DFT results

According to HSEsol, a neutral nitrogen vacancy (VN) (site 1 of 2) in Hf4CN3 (#123) (32-atom supercell) has a mean density of states in a window of roughly ±0.4 eV centred on E_F of 0.261 states/eV per atom.